Simulation summary

corundum-type gallium oxide, biaxial ε∥ = -1.2%, (101̄0) plane by SevenNet-0 (machine-learned potential) => E_strain 2.905 meV atom⁻¹, mean in-plane stress (negative in compression) -3.897 GPa
wurtzite gallium phosphide in P6₃mc, biaxial ε∥ = +3.6%, (101̄0) plane by PET-OMAD-S (machine-learned potential) => E_strain 25.16 meV atom⁻¹, mean in-plane stress (negative in compression) 5.309 GPa
YScO₄ (yttrium scandium oxide) in Cm, biaxial ε∥ = -1%, (010) plane by DFT-r2SCAN => E_strain 1.592 meV atom⁻¹, mean in-plane stress (negative in compression) -2.151 GPa
ordered Sc₀.₅Al₀.₅N in R3m, biaxial ε∥ = +1%, (0001) plane by PET-OMAD-S (machine-learned potential) => E_strain 2.453 meV atom⁻¹, mean in-plane stress (negative in compression) 3.104 GPa
Pb2CdS3 in Immm, +1.5% biaxial strain in the (001) plane by DFT-r2SCAN => E_strain 3.721 meV atom⁻¹, mean in-plane stress (negative in compression) 1.598 GPa
GePTe₃ in R3̄, biaxial ε∥ = -3%, (0001) plane by PET-OMAD-S+D3(BJ) (machine-learned potential) => E_strain 12.32 meV atom⁻¹, mean in-plane stress (negative in compression) -2.634 GPa
MgV2S6 in C2/m, +3% biaxial strain in the (001) plane by PET-OMAD-S (machine-learned potential) => E_strain 7.992 meV atom⁻¹, mean in-plane stress (negative in compression) 1.588 GPa
Al in Fm-3m, -2.4% uniaxial strain along [111] by LAK (remark: doubtful: the k-mesh, or the interpolation on it, may be too coarse) => E_strain 4.224 meV atom⁻¹, uniaxial tensile stress (negative in compression) -4.290 GPa
GaAlNP in P1, uniaxially strained by +2.25% along [100] by DFT-r2SCAN => E_strain 3.879 meV atom⁻¹, uniaxial tensile stress (negative in compression) 3.709 GPa
Al₄GaInN₃P₃ in Cm, uniaxially strained by -1.5% along [100] by DFT-PBEsol => E_strain 1.711 meV atom⁻¹, uniaxial tensile stress (negative in compression) -2.300 GPa
CaCdAl8O14 in C2, -0.75% uniaxial strain along [010] by PET-OMat-S (machine-learned potential) => E_strain 0.345 meV atom⁻¹, uniaxial tensile stress (negative in compression) -1.191 GPa
Ag2CdGeSe3Te in Cm, +1.6% biaxial strain in the (010) plane by DFT (LDA) => E_strain 3.363 meV atom⁻¹, mean in-plane stress (negative in compression) 1.319 GPa
Ti-Mo compound TiMo₇ in P4/mmm, biaxial ε∥ = -2%, (001) plane by PET-OMat-S (machine-learned potential) => E_strain 17.74 meV atom⁻¹, mean in-plane stress (negative in compression) -9.260 GPa
In3AlP2As2 in Amm2, +0.5% uniaxial strain along [001] by DFT-PBEsol => E_strain 0.113 meV atom⁻¹, uniaxial tensile stress (negative in compression) 0.287 GPa
antifluorite lithium oxide, [001], [110] shear strain component = +2.25% by PET-OMat-S+D3(BJ) (machine-learned potential) => E_strain 0.844 meV atom⁻¹, τ 1.576 GPa
Ta2AlC MAX phase in P63/mmc, -3% biaxial strain in the (11-20) plane, other dimensions held by PET-MAD-S 1.6 (machine-learned potential) => E_strain 30.12 meV atom⁻¹, mean in-plane stress (negative in compression) -12.39 GPa
CsK₂TlCl₄ (cesium potassium thallium chloride) in P2/m, biaxial ε∥ = +2.4%, (001) plane by DFT-PBEsol => E_strain 2.424 meV atom⁻¹, mean in-plane stress (negative in compression) 0.479 GPa
LaAuSe2 in Pnnm, -1.5% biaxial strain in the (010) plane by DFT-PBEsol => E_strain 1.262 meV atom⁻¹, mean in-plane stress (negative in compression) -0.489 GPa
HfTe (hafnium telluride) in I4₁md, [110], [001] shear strain component = +2.25% by DFT-HSE06 => E_strain 1.683 meV atom⁻¹, τ 1.187 GPa
gold, +3% [001] uniaxial strain, lateral dimensions fixed by EAM (force field) => E_strain 10.10 meV atom⁻¹, uniaxial tensile stress (negative in compression) 6.524 GPa
ordered AlP₀.₅Sb₀.₅ in P3m1, biaxial ε∥ = +2%, (0001) plane by DFT-r2SCAN => E_strain 9.181 meV atom⁻¹, mean in-plane stress (negative in compression) 2.881 GPa
Sc₂S₂Te in Immm, under biaxial strain of +4.5% in the (100) plane, other dimensions fixed by PET-OMAD-S (machine-learned potential) => E_strain 34.97 meV atom⁻¹, mean in-plane stress (negative in compression) 4.607 GPa
CV₂ in P3̄m1, [0001], [11̄00] shear strain component = +3.6% by GFN1-xTB (tight binding) => E_strain 1.996 meV atom⁻¹, τ 1.763 GPa
Ga5PAsSb3 in R3m, +0.5% uniaxial strain along [11-20] by DFT-HSE06 => E_strain 0.231 meV atom⁻¹, uniaxial tensile stress (negative in compression) 0.544 GPa
aluminum nitride in P4₂/mnm, uniaxially strained by -1.5% along [110] by PBEsol+D3(BJ) => E_strain 2.207 meV atom⁻¹, uniaxial tensile stress (negative in compression) -4.396 GPa
pseudocubic Si3P4 in P-43m, -0.75% biaxial strain in the (110) plane by DFT-r2SCAN => E_strain 1.310 meV atom⁻¹, mean in-plane stress (negative in compression) -1.468 GPa
CsYIn2I4Br2 in P1, +2% uniaxial strain along [001], other dimensions held by DFT-PBEsol => E_strain 0.717 meV atom⁻¹, uniaxial tensile stress (negative in compression) 0.262 GPa
kawazulite (Bi₂Te₂Se), uniaxially strained by -3% along [11̄00] by r²SCAN+D3(BJ) => E_strain 5.444 meV atom⁻¹, uniaxial tensile stress (negative in compression) -1.735 GPa
CsKWO2F4 in Cm, +1.5% biaxial strain in the (001) plane by PET-OMat-S (machine-learned potential) (remark: doubtful: it relaxed to a cell whose proportions differ from the given one's by over 8%) => E_strain 1.383 meV atom⁻¹, mean in-plane stress (negative in compression) 0.402 GPa
PbSnS2 in R-3m, +0.5% biaxial strain in the (0001) plane by CHGNet 0.3.0 (machine-learned potential) => E_strain 0.077 meV atom⁻¹, mean in-plane stress (negative in compression) 0.096 GPa
cobalt monoboride in Pnma, biaxial ε∥ = -0.8%, (001) plane by HISS => E_strain 1.782 meV atom⁻¹, mean in-plane stress (negative in compression) -4.990 GPa
8H-silicon carbide in P6₃mc, uniaxially strained by +3% along [0001] by DFT-PBEsol => E_strain 14.88 meV atom⁻¹, uniaxial tensile stress (negative in compression) 15.15 GPa